(110)-oriented chalcopyrite CuGaS2 surface [I-42d, #122], 3.8 Å film; PBE; ionization potential 5.78 eV
(10-10)-oriented wurtzite AlP surface, 6.7 Å film; PBE+D3(BJ); ionization potential 5.75 eV